DFT results

Q: What does DFT-PBE give for ScSr2VO6 (P4/mmm, tetragonal) (under an applied pressure of 4 GPa)?
A: The density of states within about 0.2 eV of the Fermi level is 0.124 states/eV per atom.

Task: estimate the DFT-PBE result for RhCo4Ni (Cm) (+2% biaxial strain in the (001) plane).
Answer: density of states within about 0.2 eV of the Fermi level 1.040 states/eV per atom, spin polarisation near the Fermi level -59.00 %, largest spin moment on one atom 1.765 μB, energy relative to the unstrained cell 8.755 meV/atom and mean in-plane stress, positive in tension 5.827 GPa